{"compound": "Ag16In16PSe15S15At", "space_group": "P1, No. 1", "method": "HSEsol", "volumetric mass density [g/cm3]": 5.52, "energy above the lowest-energy combination of other phases [meV per atom]": 18}
{"compound": "Ti2TcO6", "space_group": "P42/mnm", "method": "r²SCAN+U", "volumetric mass density [g/cm3]": 5.01, "energy above the lowest-energy combination of other phases [meV per atom]": 12}